Calculated properties

Compound; Case; Theory; Remark; Segregation energy from the same sort of site in bulk CoSi2 (negative if bound) at the most stable site [eV]
interstitial B at the Σ9 (221)[1-10] symmetric tilt grain boundary in fluorite CoSi2; 0.79 solute atoms per nm²; RPBE; "not checked against measurements; the solute's site lies off the boundary plane"; -0.07